{"formula": "In₅GaP₃Sb₃", "sg": "#156", "xc": "DFT (r2SCAN)", "a-axis length [Å]": 4.351, "cell parameter along the c axis [Å]": 21.42, "density [g cm⁻³]": 5.211, "avg. NN distance rNN [Å]": 2.582}
{"formula": "Ti4MnCu3", "sg": "P4/mmm", "xc": "DFT (r2SCAN)", "a-axis length [Å]": 3.021, "cell parameter along the c axis [Å]": 12.29, "density [g cm⁻³]": 6.471, "avg. NN distance rNN [Å]": 2.612}